First-principles data

Calculations on W-site Nb complexed with interstitial H in 2H-WS2 (space group P6_3/mmc, No. 194) (2H polytype, at the measured lattice, charge 0, atom: S with 2 W at 2.41 Å and 1 Nb at 2.43 Å, 2.4 Å from the defect) with PBEsol ΔSCF on r²SCAN geometries (remark: such values missed their lab check, which had only other elements) yield a change in sulfur 2p binding energy from its perfect-crystal value of -0.27 eV. With HSE06 ΔSCF on r²SCAN geometries, we obtain for B on Al's site next to S on N's site in wurtzite AlN (space group P63mc) (charge -1, atom: S with 3 Al at 2.17 to 2.20 Å and 1 B at 2.72 Å, part of the defect) (remark: such values missed their lab check, which had only other elements) a S 2p binding energy minus that of sulfur substituting for nitrogen in charge state +1 of -1.93 eV.